Within HSE06-D3//r2SCAN+rVV10, MoCl5 adsorbed on amorphous SiO2 with 2.1 OSiMe3 and 2.1 OH per nm² (0.69 intact molecules per nm²) (remark: not checked against measurements; distant slab atoms move, so it may depend on the cell's size; one small patch, and a learned potential made the glass; the surface is metastable, as it has a lower form) is found to have an adsorption energy (negative if bound) of -0.95 eV.
YRh2Ge2 (I4/mmm) (cell and coordinates from the r²SCAN meta-GGA) was studied in HSE06, where its ballistic conductance per area (across the (001) plane) equals 0.546 ×10¹⁵ S/m², its ballistic conductance per area (across the (100) plane) equals 0.361 ×10¹⁵ S/m², its ballistic conductance per area (across the (110) plane) equals 0.351 ×10¹⁵ S/m², its ballistic conductance per area (across the (101) plane) equals 0.393 ×10¹⁵ S/m² and its ballistic conductance per area (across the (111) plane) equals 0.376 ×10¹⁵ S/m².
Within a collision-limit estimate on ωB97M-V//PBE0-D3(BJ) with Lindemann falloff, the gas-phase reaction CH3C(O)CHCCH2 → CH2CCHCO + CH3 (remark: not checked against measurements) is found to have a log10 of an upper bound on the rate constant in s⁻¹ (300 °C, in 100 Pa of N2) of -14.1.
Within r2SCAN+rVV10//rev-vdW-DF2, CH3O adlayer on Si-terminated MnP-type RhSi(011) (b < a < c) (in-plane cell area 1.58 nm²) (remark: not checked against measurements; the surface itself rearranges; may be far too high, as forms that rebuild the surface were set aside) is found to have a mean formation energy per adsorbate (10.7 per nm², against CH4(g), H2O(g) and H2(g)) of 0.55 eV, a mean formation energy per adsorbate (11.4 per nm², against CH4(g), H2O(g) and H2(g)) of 0.63 eV and a mean formation energy per adsorbate (12.0 per nm², against CH4(g), H2O(g) and H2(g)) of 0.86 eV.
Within r2SCAN+rVV10, the reaction Si-H + NH3 → Si-NH2 + H2 of one molecule with one Si-H bond in Si44N62H26 supercell representing amorphous SiN:H with 20 at% H (at one 1.46 Å bond picked as typical, with the attacked Si bonded to 1 H and 3 N, and the leaving H to 1 Si, before the molecule comes) (remark: the glass is a bond-switching model) is found to have a Bader charge of the attacked Si of 2.92 e and a Bader charge of the leaving H of -0.64 e.
Within RPBE, Cd grain-boundary diffusion in fcc Cu along the Σ5 (210)[001] symmetric tilt boundary (remark: the same calculation in r2SCAN missed its lab check) is found to have a migration barrier of the pair of substitutional Cd and a vacancy on Cu sites (along [001]) of 1.18 eV and a migration barrier of the pair of substitutional Cd and a vacancy on Cu sites (along [1-20]) of 1.18 eV.
the reaction AlH3F* → AlH2F* + H* on Al-terminated Al3Ta(110) was studied in r2SCAN+rVV10//rev-vdW-DF2 (remark: the same calculation in rev-vdW-DF2 missed its lab check; only an estimate, as no saddle converged; the top lies below the separated reactants or products), where its activation barrier from the adsorbed reactant equals -0.01 eV.
The reaction Hf(NMe2)4 → Hf(NMe2)3* + NMe2* (Hf(NMe2)4 = tetrakis(dimethylamido)hafnium) at a full inhibitor layer of 2,2,6,6-tetramethyl-3,5-heptanedione (enol) (bound by Hthd → C11H19O2* + ½ H2; 1.3 per nm²) on clean W(110) surface (at a gas pressure of 10 Pa, in a 1.48 nm² simulation cell) was studied in transition-state theory on optB88-vdW//r2SCAN+rVV10 (remark: not checked against measurements; with estimated vibrations), where its log10 of the rate constant of the reaction from the adsorbed state in s⁻¹ (250 °C) equals -8.4.
Within harmonic transition-state theory on rev-vdW-DF2, the H-transfer step from adsorbed SiH2Cl to the Mo(111) surface, SiH2Cl* → SiHCl* + H* (remark: this method missed its lab check on barriers; only an estimate, as no saddle converged; a reactant or product has no intact minimum; further bonds break past the saddle) is found to have a log10 of the forward rate constant in s⁻¹ (200 °C) of 11.3, a log10 of the forward rate constant in s⁻¹ (300 °C) of 11.7 and a log10 of the forward rate constant in s⁻¹ (400 °C) of 11.9.
Within LAK with a full core hole on r2SCAN geometries, an O atom (neighbours Ga at 1.89 Å (which has 5 O), Ga at 2.05 Å (5 O), Ga at 2.07 Å (4 O), Ga at 2.16 Å (5 O); 3.45 Å from the defect) at an O vacancy (charge +2; the missing O was bonded to 3 Ga; nearest metals Ga at 2.4 Å, Ga at 2.5 Å, Ga at 2.6 Å, Ga at 3.5 Å and Ga at 3.5 Å) in glassy Ga2O3 (remark: such values missed their lab check; a learned potential made the glass; includes a lasting rearrangement of the glass) is found to have a shift of the onset of the O K-edge absorption (relative to the same atom without the defect) of -0.12 eV and a shift of the centroid of the O K-edge absorption (relative to the same atom without the defect) of -0.13 eV.
dissociative ionization of gaseous SiH3F into SiH2F + H⁺ + 2 e⁻ by electron impact was studied in CCSD(T)//ωB97X-D3(BJ) (remark: not checked against measurements), where its thermochemical threshold energy at 0 K equals 17.61 eV.
Within scalar-relativistic CCSD(T), an isolated neutral Na–W atom pair (lowest state found, head-on (180° c.m. scattering), c.m. energies) (remark: not checked against measurements; lacks spin-orbit coupling, which matters here; less sure, as one determinant describes the pair poorly) is found to have a distance of closest approach (at 1 eV) of 2.054 Å, a distance of closest approach (at 3 eV) of 1.863 Å and a distance of closest approach (at 10 eV) of 1.567 Å.
Within LDA, wurtzite GaN with B on 20.8% of the cation sites (stress-free, one quasi-random Ga38B10N48 cell, single domain) (remark: the same calculation in r2SCAN+rVV10 missed its lab check; functionals disagree widely) is found to have a piezoelectric constant d33 of -1.7 pm/V and a piezoelectric constant d33,f of a clamped film (along c) of -1.94 pm/V.
a single In adatom on monolayer MoS2 was studied in transition-state theory on r2SCAN+rVV10 (remark: this method missed its lab check on barriers; the saddle is unconfirmed; may depend on the cell and k-mesh; only a scale, as the barrier is under 3 kT), where its rate per path of hopping in the easiest direction (250 °C) equals 1.7e+11 s⁻¹ and its rate per path of hopping in the easiest direction (400 °C) equals 2.9e+11 s⁻¹.
The reaction Ru(dmbd)(CO)3 → Ru(dmbd)(CO)2* + CO (Ru(dmbd)(CO)3 = tricarbonyl(2,3-dimethylbutadiene)ruthenium) on AlN(0001) with every outermost Al atom capped, 75% by NH2 and 25% by NH3 (at a gas pressure of 10 Pa, in a 1.00 nm² simulation cell) was studied in transition-state theory on ωB97M-V//r2SCAN+rVV10 (remark: r2SCAN+rVV10 missed its lab check on sticking probabilities; a lower path may exist; the polar slab has an unscreened field; the saddle may be that of another motion), where its log10 of the net rate per site in s⁻¹, ignoring competing reactions (150 °C) equals -12.5, its log10 of the net rate per site in s⁻¹, ignoring competing reactions (250 °C) equals -10.1, its log10 of the net rate per site in s⁻¹, ignoring competing reactions (350 °C) equals -8.4 and its log10 of the net rate per site in s⁻¹, ignoring competing reactions (450 °C) equals -7.2.
Zr(NMe2)4 adsorbed on bare monoclinic ZrO2(-111) (coverage 0.75 per nm², reacted: split into ZrC6H18N3 (on O and Zr) and C2H6N (on Zr), 1 Zr-N bond opened) was studied in r2SCAN+rVV10 (remark: not checked against measurements; other products may be lower), where its reactive adsorption energy from the gas (negative if exothermic) equals -3.98 eV.